- free-standing (111) slab of nonpolar orthorhombic (Pbcn) Hf0.5Zr0.5O2 with 5 cation layers, 1 HF adsorbed on each side of the slab per 48 Å² cell, Hf and Zr on alternating planes, indexed to a 4.9 × 5.7 × 5.2 Å bulk cell: r2SCAN on r2SCAN+rVV10 geometries (remark: not checked against measurements) E(parent bulk) − E(monoclinic P21/c bulk) 107.4 meV per cation